Calculated properties

Within r2SCAN, Pt3ZnB (space group #166) is found to have a calculated band gap with spin-orbit coupling of 0.00 eV.
La2Zn4Ga3Sn (space group #115) was studied in r2SCAN, where its calculated band gap with spin-orbit coupling equals 0.00 eV.
Within r2SCAN, Y2RhPtAl4 (space group #38) is found to have a calculated band gap with spin-orbit coupling of 0.00 eV.
Within HSE06, Zr2Te2Se (space group #164) is found to have a calculated band gap with spin-orbit coupling of 0.00 eV.
BaHf2N3 (space group Immm) was studied in r2SCAN, where its calculated band gap with spin-orbit coupling equals 0.00 eV.
Fe5Sn (space group #12) was studied in r2SCAN, where its calculated band gap with spin-orbit coupling equals 0.00 eV.
Within HSE06, AgAuTe2 (space group #12) is found to have a calculated band gap with spin-orbit coupling of 0.00 eV.
Within r2SCAN, Pd8Ga2Te (space group C2/m) is found to have a calculated band gap with spin-orbit coupling of 0.00 eV.
Sc2CBi (space group #166) was studied in r2SCAN, where its calculated band gap with spin-orbit coupling equals 0.00 eV.
Y4HfIr5 (space group #123) was studied in r2SCAN, where its calculated band gap with spin-orbit coupling equals 0.00 eV.
Within r2SCAN, MnAu3Zn4 (space group I4/mmm) is found to have a calculated band gap with spin-orbit coupling of 0.00 eV.
BaCuSn2Se4 (space group #63) was studied in HSE06, where its calculated band gap with spin-orbit coupling equals 0.00 eV.
Within r2SCAN, Ca8MgPt2 (space group C2/m) is found to have a calculated band gap with spin-orbit coupling of 0.00 eV.
NiSnP (space group #14) was studied in HSE06, where its calculated band gap with spin-orbit coupling equals 0.00 eV.
Within r2SCAN, Ba3Ga2SnGe (space group Imm2) is found to have a calculated band gap with spin-orbit coupling of 0.00 eV.
La2MgPt3Ga4 (space group P-4m2) was studied in r2SCAN, where its calculated band gap with spin-orbit coupling equals 0.00 eV.
Within r2SCAN, BaAu2Zn4 (space group Pnma) is found to have a calculated band gap with spin-orbit coupling of 0.00 eV.
Within r2SCAN+rVV10, Cm6OsBr10 (space group #2) is found to have a calculated band gap with spin-orbit coupling of 0.29 eV.
PaS2 (space group #189) was studied in r2SCAN, where its calculated band gap with spin-orbit coupling equals 0.00 eV.
Pd2Pt5Al (space group Pbam) was studied in r2SCAN, where its calculated band gap with spin-orbit coupling equals 0.00 eV.
BiNbSe (space group C2/m) was studied in HSE06, where its calculated band gap with spin-orbit coupling equals 0.00 eV.
Within HSE06, AuSbSe (space group #8) is found to have a calculated band gap with spin-orbit coupling of 0.00 eV.
Within HSE06, FrInBi2 (space group #15) is found to have a calculated band gap with spin-orbit coupling of 0.00 eV.
Within r2SCAN, Sr2PtAgZn6 (space group #12) is found to have a calculated band gap with spin-orbit coupling of 0.00 eV.
Ba6RhAu2O (space group #14) was studied in r2SCAN, where its calculated band gap with spin-orbit coupling equals 0.00 eV.
Within r2SCAN, CmIrH6 (space group #166) is found to have a calculated band gap with spin-orbit coupling of 2.03 eV.
Sc2BiN (space group #129) was studied in HSE06, where its calculated band gap with spin-orbit coupling equals 0.00 eV.
Within r2SCAN+rVV10, Sn8Sb4Te3 (space group #12) is found to have a calculated band gap with spin-orbit coupling of 0.00 eV.
YSc4Hf (space group #38) was studied in r2SCAN, where its calculated band gap with spin-orbit coupling equals 0.00 eV.
Within HSE06, Sr3PdSn3Bi2 (space group #189) is found to have a calculated band gap with spin-orbit coupling of 0.00 eV.
Within r2SCAN, TiTa2Ir (space group #131) is found to have a calculated band gap with spin-orbit coupling of 0.00 eV.
Within HSE06, Nb9Te2S3 (space group #11) is found to have a calculated band gap with spin-orbit coupling of 0.00 eV.